DFT results

Formula & Space group & System & Method & Remark & Result \\
\hline
the aqueous oxidation of the Si-Ge bond of SiH(GeH3)(SiH3)-GeH3 (a cluster model of SiGe) by H2O2 & - & 3 further explicit waters, etchant at 1 mol/L, multistep oxidation & LC-ωPBE-D3(BJ)/SMD//B3LYP-D4 & this method missed its lab check; in ωB97M-V/SMD it lies below a neighboring minimum, so is no barrier from that side & Gibbs free energy of the first transition state (Si-O bond formation and 2 H transfers) relative to the separated reactants at 25 °C 112.0 kJ/mol \\
amorphous-phase In$_2$O$_3$ & - & In atom (bonded to 4 O; 3.98 Å from the defect) at an O vacancy holding two H (charge 0; as two H on metals; the missing O was bonded to 4 In; nearest metals In at 2.0 Å, In at 2.2 Å, In at 2.3 Å, In at 2.6 Å and In at 3.7 Å) & r2SCAN meta-GGA & such values missed their lab check, which had only other elements; a learned potential made the glass; the sign means little, as η is near 1 & C_Q (e²qQ/h) of ¹¹⁵In 90 MHz; EFG tensor asymmetry 0.94 \\
clean GaN(10-10) surface & - & C atom (in C2H5S; bonded to 3 H and C) of reacted EtSH (split into C2H5S (on Ga) and H (on N)), coverage = 1.01/nm2 & r2SCAN+rVV10 & other products may be lower & distance from C to its nearest bonded H neighbour 1.09 angstrom; d$_{max}$(C–H) 1.10 angstrom; bond distance R(C–C) 1.52 angstrom; vertical offset Δz from the highest non-H atom of the pre-adsorption surface 2.7 angstrom \\
fluorinated anatase TiO2(101), with 5.2 terminal F and 5.2 bridging F per nm² & - & band of the Ti-F stretch of F bonded to Ti (one mode per cell), slab model with a cell area of 1.2 nm² & r2SCAN+rVV10 & not checked against measurements; noisy force constants & integrated IR absorption intensity per cell, polarised along the surface normal 450 km/mol \\
fluorinated monoclinic HfO$_2$(-111) surface with 18.3 F atoms per nm² & - & one impact of a neutral 50 eV Ar atom, incident along the normal, on a line that passes 1.14 Å from F 1.0 Å above the top and 1.30 Å from Hf 0.5 Å below the top, slab at 0 K, at the moment of the greatest force on the projectile & r2SCAN meta-GGA & not checked against measurements; one trajectory, not a mean & potential energy referenced to the undisturbed surface and a distant projectile 21.88 eV \\
the reaction Co(Me-amd)2* + H* → Co(Me-amd)* + HMe-amd* on Al/Co-terminated CoAl(110) & - & HMe-amd: N,N'-dimethylacetamidine, Me-amd: N,N'-dimethylacetamidinate & harmonic transition-state theory on optB88-vdW//rev-vdW-DF2 & the same calculation in rev-vdW-DF2 missed its lab check on barriers; the saddle has no imaginary mode on a rigid slab; the program warned about an electronic state; the saddle is only one stage's, and another may be higher; DFT didn't follow the whole path & log10 of the forward rate constant in s⁻¹ at 200 °C, per site at unit coverages -9.3; log10 of the forward rate constant in s⁻¹ at 300 °C, per site at unit coverages -5.5; log10 of the forward rate constant in s⁻¹ at 400 °C, per site at unit coverages -2.9; log10 of the site-normalized backward rate constant in s⁻¹ at unit coverages, 300 °C 0.3 \\
H⁺ dissociation from aqueous [MoO$_3$(H$_3$SiO$_4$)]⁻ to form [MoO$_3$(H$_2$SiO$_4$)]²⁻ & - & ligand, in any protonation state: silicate & ωB97M-V/SMD//B3LYP-D4 with 12 explicit outer waters & this method missed its lab check; the method's mean absolute error on like measurements is 1.6 log units & acid dissociation exponent at 25 °C 10.3; standard reaction free energy ΔG° at 25 °C 58.8 kJ/mol \\
gaseous Fe(CO)5 & - & name: pentacarbonyliron & ωB97M-V//ωB97X-D3(BJ) & not checked against measurements; the double hybrid and the other functionals disagree & IP_vert 8.21 eV; EA_adiab 0.58 eV; vertical detachment energy (VDE) of the anion 1.77 eV \\
clean Ru(0001) & - & C atom (in C2H6Si; bonded to 3 H and Si, and to Ru of the surface) of the adsorbed product of the step SiMe3* → SiMe2* + Me* (earlier: SiMe3(NMe2) dissociates at its bond to NMe2), coverage = 0.99/nm2 & PBEsol ΔSCF on r2SCAN+rVV10 geometries & its lab check passed, but had no case like this; the product may have lower forms & C 1s core-level binding energy relative to E$_F$ (calibrated against one experimental peak) 283.73 eV \\
Ta2N & P-3m1 & randomly placed B atoms on N sites, 3.0 per 100 lattice sites, or 9% of the N sites & DFT (PBEsol) & - & crystal density 15.7 g/cm^3; (V − V$_{perfect}$)/V$_{perfect}$ at equal number of lattice sites (uncertainty ≥ 0.5 pp) 0.7 % \\
one Cu adatom on the Ir(111) surface biaxially compressed by 3% & - & - & DFT (PBEsol) & not checked against measurements & E$_d$ (hopping, easiest direction) 0.149 eV \\
tetragonal WSi$_2$ & I4/mmm & unsupported 0.78-nm-thick nanosheet with (001) faces, made, slab of 6 atomic layers cleaved to leave Si 1.29 Å above the underlying W plane on each face & r2SCAN meta-GGA & this method missed its lab check on elements' work functions & Φ 4.63 eV \\
ZrO$_2$:Gd (Pca2₁, 12.5% cation-site substitution, 3.12% of O sites vacant for charge balance) & - & (111) film with ε$_{xx}$ = ε$_{yy}$ = 0% in the film plane, one quasirandom Zr$_{28}$Gd$_4$O$_{62}$ supercell, monodomain, index 1 for the long axis, index 3 for the polarization direction relative to fluorite & DFT-LDA & not checked against measurements; a more distorted form of the stress-free polar phase is lower & piezoelectric coefficient e$_{31}$ 2.85 C/m2; piezoelectric coefficient e$_{32}$ -0.73 C/m2; piezoelectric coefficient e$_{15}$ 0.21 C/m2; piezoelectric coefficient e$_{24}$ 1.04 C/m2 \\
InGaZnO4 & P2/m & W on In's site next to a vacancy of Ga, with its cations ordered, in its lowest form at each charge & DD-r2SCAN & the supercell may bias an open shell's anisotropy; not checked against measurements & minimum principal component of the elastic dipole tensor, charge state +1, Fermi level at the valence band maximum (positive for expansion) -1.2 eV; intermediate principal value of the elastic dipole tensor (positive = expansive) for charge state +1, Fermi level at the VBM 2.8 eV; highest principal component of the elastic dipole tensor, P$_{max}$ (charge state +1, Fermi level at the valence band maximum, positive for expansion of the host) 5.6 eV \\
polar orthorhombic (Pca21) Hf0.5Zr0.5O2 with Si on 3.12% of the cation sites and uncompensated vacancies on 1.56% of the O sites & - & stress-free, one quasi-random Zr16Hf15SiO63 cell, uniform polarization reversal with oxygen crossing the cation planes, through Pbcm & HSE06 on r2SCAN+rVV10 geometries & - & calculated band gap (at the transition state) 3.83 eV \\
beryllium–zirconium neutral-atom pair in isolation & - & lowest electronic state found, head-on collision, vs. center-of-mass energy & scalar-relativistic Hartree-Fock & not checked against measurements & closest-approach distance at 1 eV 1.950 angstrom; closest-approach distance at 3 eV 1.705 angstrom; closest-approach distance at 10 eV 1.333 angstrom; closest-approach distance at 30 eV 1.047 angstrom; closest-approach distance at 100 eV 0.777 angstrom; closest-approach distance at 300 eV 0.545 angstrom \\
clean GaAs(001)(2×4)-β2 & - & reaction H2(g) → H* + H* (dissociative adsorption) at the two atoms of one dimer (bare As and bare As), dimer in the top layer, surface cell of 2.55 nm² & ωB97M-V//r2SCAN+rVV10 & not checked against measurements & energy of adsorption before reaction, with negative values for bound states -0.12 eV; energy of the product relative to the separated reactants 0.99 eV \\
non-crystalline Si$_3$N$_4$ with 4.3 surface NH$_2$ and 4.3 surface NH per square nanometer & - & full inhibitor layer of benzoic acid (bound by PhCOOH + NH2* → C7H5O2* + NH3), surface cell area 1.16 nm², 4.3 molecules nm⁻² & r2SCAN+rVV10 & this method missed its lab check on layers' densities and losses; one patch of a glass that a learned potential made; the slab has a lower form & mean reaction energy per molecule -0.80 eV; energy change on re-adsorption of the most loosely bound inhibitor molecule -0.64 eV \\
gas-phase dissociative ionization e⁻ + GeMe3(OH) → GeMe2(OH) + CH3⁺ + 2 e⁻ & - & - & CCSD(T)//ωB97X-D3(BJ) & not checked against measurements & thermodynamic threshold energy at 0 K 13.27 eV \\
clean Mo(110) & - & ordered monolayer of the thiol C11H22S (R-SH → RS* + ½ H2, R = undec-10-enyl), molecular coverage 3.58 nm⁻², 1 per periodic cell & rev-vdW-DF2 & this kind of calculation missed its lab check; such changes were mostly too negative & work function shift ΔΦ on coating -1.32 eV \\
HfCl$_2$(NH$_2$)⁺ + Cl + 2e⁻ channel in electron ionization of gaseous HfCl$_3$(NH$_2$) & - & - & CCSD(T)//ωB97X-D3(BJ) & not checked against measurements & thermodynamic threshold energy at 0 K 12.37 eV \\
N_O defect in a-In-Ga-Zn-O with a cation ratio of In:Ga:Zn = 5:1:6 & - & O site originally coordinated by two Zn at 2.02 and 2.03 Å and two In at 2.17 and 2.19 Å & HSE06 hybrid DFT & a learned potential made the glass; not checked against measurements, and a related check on crystals missed; one site in one model & energy of reaction of ½N$_2$ with the oxygen vacancy of charge 0 to give a filled site of charge -1 (Fermi level at the bottom of the conduction band, negative if energetically favourable) 1.08 eV; energy of reaction of ½N$_2$ with the oxygen vacancy of charge +2 to give a filled site of charge -1 (Fermi level at the bottom of the conduction band, negative if energetically favourable) 1.61 eV \\
epitaxial Au film lattice-matched in plane to bare Ti-terminated TiN(111) & - & - & RPBE & the same calculation in r2SCAN+rVV10 missed its lab check on wetting; the slab's magnetism may be an artefact & differential formation energy per atom of monolayer 1, unstrained bulk metal reference (wetting if negative) -1.02 eV; incremental formation energy per atom of layer 2 vs. unstrained bulk metal -0.12 eV; incremental formation energy per atom of layer 3 vs. unstrained bulk metal 0.06 eV; excess surface energy of the monolayer-covered substrate over the bare substrate, bulk-metal reference -2.12 J m-2; E$_b$(1 ML) = (E$_{slab}$ + N E$_{atom}$ − E$_{ML}$/slab)/N 3.48 eV \\
the aqueous cleavage of the Si-N bond of Si(NH2)3-NHSi(NH2)3 (a cluster model of silicon nitride) by water & - & 3 further explicit waters, in pure water, associative path & r2SCAN-D4/SMD//B3LYP-D4 & this method missed its lab check; the change with temperature is unreliable; ωB97M-V's Si-N barriers are far below those from measured etch rates & log10 of the per-bond transition state theory rate in s⁻¹ at 80 °C in pure H2O 2.5; log10 of the per-bond transition state theory rate in s⁻¹ at 160 °C in pure H2O 2.7 \\